The etch step (*O)2Si(OH)2 + H2O(g) → (*O)Si(OH)3 + *OH (H2O breaking the Si-O back bond; once the site has reacted with 1 H2O) on low-cristobalite SiO2(101) carrying 4.9 single silanol (≡Si–OH) sites per nm² (computational cell spanning 1.63 nm² in the surface plane) was studied in r2SCAN+rVV10, where its energy of the highest occupied state of the initial slab, referenced to vacuum equals -8.41 eV, its lowest unoccupied orbital energy of the initial slab on the absolute vacuum scale equals -1.82 eV and its dipole change Δμ per cell along the outward surface normal (TS minus starting surface) equals 0.44 e Å.
F_i in a-InGaZnO4 (fluoride site at q = -1, F–In bond lengths 2.08 and 2.15 Å, Fermi level at the CBM, referenced to ½F2) was studied in HISS (remark: a learned potential made the glass; not checked against measurements; one site in one model), where its formation energy in charge state -1 equals -3.62 eV.